crystal	case	method	remark	result
pristine (100) surface of TiN	reaction Ru(tmm)(CO)3 → Ru(tmm)(CO)2* + CO* (Ru(tmm)(CO)3 = tricarbonyl(trimethylenemethane)ruthenium) at a full inhibitor layer of (dimethylamino)dimethyl(octyl)silane (bound by SiMe2(nOct)(NMe2) → SiC12H28N* + ½ H2; 1.1 per nm²), 1.78 nm² periodic slab model	rev-vdW-DF2//r²SCAN+rVV10	not checked against measurements; from a constrained structure, not a true saddle; other bonds change too; the top may be a constrained point on the way into the layer	transition-state energy (relative to the separated reactants) 0.66 eV; activation barrier (from the adsorbed state) 1.08 eV; shift of the transition-state energy by the inhibitor (inhibited less uninhibited surface, each at its best site) 0.95 eV
clean Ru(0001)	reaction Al(iBu)3 → C12H26Al* + H* (by C-H scission; Al(iBu)3 = triisobutylaluminium) at a full inhibitor layer of butanethiol (bound by BuSH → C4H9S* + ½ H2; 5.7 per nm²), 1.57 nm² periodic slab model	rev-vdW-DF2//r²SCAN+rVV10	not checked against measurements; from a constrained structure, not a true saddle; the inhibitors move aside, over an unknown barrier	transition-state energy (relative to the separated reactants) 3.29 eV; activation barrier (from the adsorbed state) 3.90 eV; shift of the transition-state energy by the inhibitor (inhibited less uninhibited surface, each at its best site) 5.47 eV
Cu₂O(100) model of the Cu native oxide, with 5.6 bridging OH sites per nm²	reaction O-[C6H11]* + HfCl4 → O-HfCl3* + [C6H11]Cl at a full inhibitor layer of 3-hexyne (bound by hexyne + H* → C6H11*; 2.8 per nm²), 1.43 nm² periodic slab model	r²SCAN+rVV10	not checked against measurements; a higher saddle may lie on the way; an unconfirmed saddle	transition-state energy (relative to the separated reactants) 1.51 eV; activation barrier (from the adsorbed state) 3.01 eV
wurtzite-structure (B4) CoO(0001) with 5.7 bridging OH per nm², standing in for the native oxide of cobalt	reaction C6H11O* + H2O → C6H12O + OH* at a full inhibitor layer of 3-hexyne (bound by hexyne + H* → C6H11*; 2.8 per nm²), 1.40 nm² periodic slab model	HSE06-D3(BJ)//r²SCAN+rVV10	r2SCAN+rVV10 missed its lab check on layers' densities and losses; a higher saddle may lie on the way; the top comes before the co-reactant splits	transition-state energy (relative to the separated reactants) 0.49 eV
hydroxylated monoclinic ZrO2(-111), with 4.5 bridging OH per nm², carrying the product of Ru(chd)(CO)3 → Ru(chd)(CO)2* + CO	reaction Ru(chd)(CO)2* + H2 → RuH(CO)2(chd·H)*, 1.33 nm² cell	optB88-vdW//r²SCAN+rVV10	not checked against measurements; other bonds change too; the reference surface relaxed to a lower form; the saddle may be that of another motion	transition-state energy (relative to the separated reactants) 0.77 eV
a-Al₂O₃ with an OH site density of 7.2 sites/nm²	reaction O-H* + ZnEt2 → O-ZnEt* + C2H6 (ZnEt2 = diethylzinc) at a full inhibitor layer of (dimethylamino)trimethylsilane (bound by SiMe3(NMe2) + H* → SiC3H9* + C2H7N; 2.7 per nm²), 1.11 nm² periodic slab model	r²SCAN+rVV10	not checked against measurements; one patch of a glass that a learned potential made; the slab has a lower form	transition-state energy (relative to the separated reactants) -0.03 eV; activation barrier (from the adsorbed state) 0.71 eV; shift of the transition-state energy by the inhibitor (inhibited less uninhibited surface, each at its best site) 0.67 eV; reaction energy (from the separated reactants to the adsorbed products) -1.68 eV; reaction energy (from the separated reactants to the separated products) -1.38 eV
W(110), with half a layer of O in threefold hollows (2×1)	reaction RuO4 → RuO3* + O*, 1.13 nm² cell	rev-vdW-DF2//r²SCAN+rVV10	r2SCAN+rVV10 missed its lab check on barriers; a higher saddle may lie on the way; a lower path may exist; other bonds change too	transition-state energy (relative to the separated reactants) -6.21 eV
(0001)-oriented wurtzite ZnO with a hydroxyl-terminated surface carrying 5.6 bridged OH groups/nm²	reaction Ru(EtCp)2 → Ru(EtCp)* + EtCp* (Ru(EtCp)2 = bis(ethylcyclopentadienyl)ruthenium) at a full inhibitor layer of (dimethylamino)trimethylsilane (bound by SiMe3(NMe2) + H* → SiC3H9* + C2H7N; 2.8 per nm²), 1.44 nm² periodic slab model	HSE06-D3(BJ)//r²SCAN+rVV10	not checked against measurements; from a constrained structure, not a true saddle; other bonds change too; the polar slab has an unscreened field	transition-state energy (relative to the separated reactants) 5.35 eV; activation barrier (from the adsorbed state) 5.90 eV; shift of the transition-state energy by the inhibitor (inhibited less uninhibited surface, each at its best site) 4.82 eV
a-SiO₂ with an OH site density of 4.1 sites/nm²	reaction O-H* + HfCl4 → O-HfCl3* + HCl at a full inhibitor layer of octylphosphonic acid (bound by OctPO3H2 + OH* → PC8H18O3* + H2O; 4.1 per nm²), less one molecule per cell,, 1.45 nm² periodic slab model	r²SCAN+rVV10	not checked against measurements; one patch of a glass that a learned potential made; the reference layer relaxed to a lower form; the slab has a lower form; the top may be a constrained point on the way into the layer	transition-state energy (relative to the separated reactants) -0.34 eV; shift of the transition-state energy by the inhibitor (inhibited less uninhibited surface, each at its best site) 0.39 eV
clean Mo(110)	reaction MoF6 → MoF4* + F* + F* at a full inhibitor layer of (dimethylamino)trimethylsilane (bound by SiMe3(NMe2) → SiC5H14N* + ½ H2; 2.0 per nm²), 1.54 nm² periodic slab model	rev-vdW-DF2//r²SCAN+rVV10	not checked against measurements; other bonds change too; the inhibitors move aside, over an unknown barrier	transition-state energy (relative to the separated reactants) -2.76 eV; reaction energy (from the separated reactants to the adsorbed products) -3.45 eV
clean Cu(111)	reaction [C4H11O3Si]* + Ru(tmm)(CO)3 → [C4H11O3Si]Ru(tmm)(CO)2* + CO (Ru(tmm)(CO)3 = tricarbonyl(trimethylenemethane)ruthenium) at a full inhibitor layer of butyltrihydroxysilane (bound by Si(nBu)(OH)3 → SiC4H11O3* + ½ H2; 5.4 per nm²), 1.48 nm² periodic slab model	optB88-vdW//r²SCAN+rVV10	not checked against measurements; from a constrained structure, not a true saddle; the reference layer relaxed to a lower form	transition-state energy (relative to the separated reactants) 5.91 eV; activation barrier (from the adsorbed state) 6.33 eV
clean Rh(111)	reaction Hf(NMe2)4 → Hf(NMe2)3* + NMe2* (Hf(NMe2)4 = tetrakis(dimethylamido)hafnium) at a full inhibitor layer of (dimethylamino)trimethylsilane (bound by SiMe3(NMe2) → SiC5H14N* + ½ H2; 2.0 per nm²), 0.99 nm² periodic slab model	optB88-vdW//r²SCAN+rVV10	not checked against measurements; a surface atom is drawn up, over an unknown barrier; from a constrained structure, not a true saddle; its electronic state is in doubt; r2SCAN+rVV10's magnetism here may be an artefact	transition-state energy (relative to the separated reactants) 2.75 eV; activation barrier (from the adsorbed state) 4.01 eV; shift of the transition-state energy by the inhibitor (inhibited less uninhibited surface, each at its best site) 5.29 eV
a-Si₃N₄ slab terminated by NH₂ (4.3 nm⁻²) and NH (4.3 nm⁻²)	reaction N-H* + Hf(NMe2)4 → N-Hf(NMe2)3* + HNMe2 (Hf(NMe2)4 = tetrakis(dimethylamido)hafnium) at a full inhibitor layer of 1,2-ethanedithiol (bound by ethanedithiol + NH2* → C2H5S2* + NH3; 3.4 per nm²), 1.16 nm² periodic slab model	optB88-vdW//r²SCAN+rVV10	not checked against measurements; an unconfirmed saddle; its edge-sharing tetrahedra may be unusually reactive; one patch of a glass that a learned potential made; the reference layer relaxed to a lower form; the slab has a lower form	transition-state energy (relative to the separated reactants) 1.06 eV; activation barrier (from the adsorbed state) 2.07 eV; shift of the transition-state energy by the inhibitor (inhibited less uninhibited surface, each at its best site) 2.00 eV
clean Co(0001)	reaction CoCp2 → Co(C5H5)* + C5H5* (CoCp2 = bis(cyclopentadienyl)cobalt) at a full inhibitor layer of acetic acid (bound by AcOH → C2H3O2* + ½ H2; 6.8 per nm²), 1.47 nm² periodic slab model	rev-vdW-DF2//r²SCAN+rVV10	not checked against measurements; a structure isn't fully relaxed; a surface atom is drawn up, over an unknown barrier; from a constrained structure, not a true saddle	transition-state energy (relative to the separated reactants) 4.22 eV; shift of the transition-state energy by the inhibitor (inhibited less uninhibited surface, each at its best site) 5.08 eV
a-HfO₂ with an OH site density of 6.7 sites/nm²	reaction O-H* + LaCp3 → O-La(C5H5)2* + CpH (LaCp3 = tris(cyclopentadienyl)lanthanum) at a full inhibitor layer of butanethiol (bound by BuSH + OH* → C4H9S* + H2O; 3.3 per nm²), less one molecule per cell,, 1.19 nm² periodic slab model	r²SCAN+rVV10	not checked against measurements; one patch of a glass that a learned potential made	transition-state energy (relative to the separated reactants) -0.68 eV; activation barrier (from the adsorbed state) 0.79 eV; shift of the transition-state energy by the inhibitor (inhibited less uninhibited surface, each at its best site) 0.46 eV; reaction energy (from the separated reactants to the adsorbed products) -1.00 eV; reaction energy (from the separated reactants to the separated products) -0.16 eV
a-InGaZnO₄ with an OH site density of 6.9 sites/nm²	reaction MoOCl4 → MoOCl3* + Cl*, 1.16 nm² periodic slab model	optB88-vdW//r²SCAN+rVV10	r2SCAN+rVV10 missed its lab check on barriers; a higher saddle may lie on the way; one patch of a glass that a learned potential made; other bonds change too; the slab has a lower form	transition-state energy (relative to the separated reactants) -2.12 eV
amorphous MoO₃ with 4.1 × 10¹⁴ OH/cm² (model of Mo native oxide)	reaction [C2H5O]* + Ru(tmm)(CO)3 → [C2H5O]Ru(tmm)(CO)2* + CO (Ru(tmm)(CO)3 = tricarbonyl(trimethylenemethane)ruthenium) at a full inhibitor layer of ethanol (bound by EtOH + OH* → C2H5O* + H2O; 3.4 per nm²), less one molecule per cell,, 1.46 nm² periodic slab model	optB88-vdW//r²SCAN+rVV10	not checked against measurements; from a constrained structure, not a true saddle; one patch of a glass that a learned potential made	transition-state energy (relative to the separated reactants) 0.93 eV; activation barrier (from the adsorbed state) 1.84 eV
disordered RuO₂ layer on Ru(0001), with 3.8 OH per nm² (a model of ruthenium's native oxide)	reaction [C4H9S]* + Hf(NMe2)4 → NMe2* + [C4H9S]Hf(NMe2)3 (Hf(NMe2)4 = tetrakis(dimethylamido)hafnium) at a full inhibitor layer of butanethiol (bound by BuSH + OH* → C4H9S* + H2O; 3.8 per nm²), 1.57 nm² periodic slab model	optB88-vdW//r²SCAN+rVV10	not checked against measurements; from a constrained structure, not a true saddle; its electronic state is in doubt; one patch of a glass that a learned potential made	transition-state energy (relative to the separated reactants) 0.36 eV; activation barrier (from the adsorbed state) 1.51 eV
clean Pt(111)	reaction MoO2Cl2 → MoO2Cl* + Cl* at a full inhibitor layer of butylphosphonic acid (bound by BuPO3H2 → PC4H10O3* + ½ H2; 4.8 per nm²), 1.67 nm² periodic slab model	rev-vdW-DF2//r²SCAN+rVV10	not checked against measurements; from a constrained structure, not a true saddle; the top may be a constrained point on the way into the layer	transition-state energy (relative to the separated reactants) 1.12 eV; shift of the transition-state energy by the inhibitor (inhibited less uninhibited surface, each at its best site) 2.21 eV
bare c-TaN(100) (distorted)	reaction Hf(NMe2)4 → C8H23HfN4* + H* (by C-H scission, with the H going to the surface's N; Hf(NMe2)4 = tetrakis(dimethylamido)hafnium), 1.54 nm² periodic slab model	r²SCAN+rVV10	this method missed its lab check on barriers; the ideal slab's distortion is peculiar to this cell	transition-state energy (relative to the separated reactants) -2.91 eV